PBEsol ΔSCF on r²SCAN+rVV10 geometries predicts that an F atom (bonded to C, and to W of the surface) of intact adsorbed hexafluoroacetylacetone (enol) on adsorbate-free W (110) facet (θ = 0.88 nm⁻²) (remark: its lab check passed, but had no case like this) has a F 1s core-electron binding energy (CEBE) from E_F on a scale anchored to one measured line of 687.26 eV.

r²SCAN ΔSCF on r²SCAN+rVV10 geometries predicts that an F atom (bonded to 2 Ti of the surface) of reacted MoF6 (split into F5MoO (with O from the slab, on Ti) and F (on Ti)) on hydroxylated anatase TiO₂(001) surface (4.7 terminal OH/nm²) (θ = 0.78 nm⁻²) (remark: its lab check passed, but had no case like this; the real surface's full reconstruction is left out; other products may be lower) has a binding energy E_b of the fluorine 1s level with respect to the vacuum level of the surface without adsorbates (calibrated to one measured line) of 690.38 eV.

PBEsol ΔSCF on r²SCAN+rVV10 geometries gives an F atom (bonded to Si; F-Si 1.69 Å; one of 3 alike) of intact adsorbed SiF4 on amorphous Al₂O₃ surface at a coverage of 7.2 OH per nm² (θ = 0.90 nm⁻²) (remark: its lab check passed, but had no case like this; one small patch, and a learned potential made the glass; the surface is metastable, as it has a lower form; a bond of the surface opens) a binding energy E_b of the fluorine 1s level with respect to the vacuum level of the surface without adsorbates (calibrated to one measured line) of 691.06 eV.

r²SCAN ΔSCF on r²SCAN+rVV10 geometries predicts that an F atom (bonded to C; one of 3 alike) of intact adsorbed CF3 on bare CoSi2(111), ending in a Si-Co-Si trilayer (coverage 0.91 per nm²) (remark: its lab check passed, but had no case like this; at best metastable, as a reacted form is lower) has a F 1s core-electron binding energy (CEBE) from E_F on a scale anchored to one measured line of 686.28 eV.

HSE06 ΔSCF on r²SCAN+rVV10 geometries predicts that an F atom (in CHF2; bonded to C; one of 2 alike) of reacted CF2 (turned into CHF2 (with H from the slab, on Si)) on Si(110), with one H on each top Si atom (coverage 0.80 per nm²) (remark: other products may be lower) has a binding energy E_b of the fluorine 1s level with respect to the vacuum level of the surface without adsorbates (calibrated to one measured line) of 691.10 eV.

HSE06 ΔSCF on r²SCAN+rVV10 geometries predicts that an F atom (bonded to C, and to Hf of the surface) of intact adsorbed CHF3 on amorphous HfO₂ surface at a coverage of 6.7 OH per nm² (θ = 0.84 nm⁻²) (remark: its lab check passed, but had no case like this; one small patch, and a learned potential made the glass) has a binding energy E_b of the fluorine 1s level with respect to the vacuum level of the surface without adsorbates (calibrated to one measured line) of 693.15 eV.

r²SCAN ΔSCF on r²SCAN+rVV10 geometries gives an F atom (bonded to 3 Rh of the surface) of adsorbed atomic F on bare Rh(111) (coverage 1.01 per nm²) (remark: its lab check passed, but had no case like this) a F 1s core-electron binding energy (CEBE) from E_F on a scale anchored to one measured line of 682.73 eV.

PBEsol ΔSCF on r²SCAN+rVV10 geometries gives an F atom (bonded to Si of the surface) of reacted CF3 (split into CF2 (on Si) and F (on Si)) on clean NiSi(010) surface (indexed in Pnma with b as the shortest axis) (θ = 0.89 nm⁻²) (remark: its lab check passed, but had no case like this; the thin slab distorts; the surface is metastable, as it has a lower form; other products may be lower) a F 1s core-electron binding energy (CEBE) from E_F on a scale anchored to one measured line of 684.94 eV.